Crystal, Space group, Theory, Remark, Result
monoclinic Li2PbSiSe3S, "Cm, #8", r2SCAN shifted to the HSE06 gap + spin-orbit coupling, -, "n (λ = 589 nm, E at 65° to a) 3.00; refractive index at 589 nm at 24° to the c axis 3.30; refractive index along the b axis at 589 nm 3.43"
tetragonal Hf2FeGa, "P4/mmm, #123", r²SCAN, -, E_f -0.33 eV/atom
tetragonal PrGdV2O8, "I-4m2, #119", HSE06, 4f levels left out, calculated energy gap 4.49 eV
monoclinic ordered Sn0.5Si3.5N5, "Pc, #7", r2SCAN shifted to the HSE06 gap, -, direct absorption onset at α = 1 μm⁻¹ 4.20 eV; calculated absorption onset energy minus bandgap 0.45 eV; direct absorption onset at α = 10 μm⁻¹ 4.61 eV; direct optical absorption coefficient α at λ = 589 nm 0.00 per μm; ideal solar conversion efficiency of a 0.5 micron thick PV cell without phonon-assisted absorption 0.0 %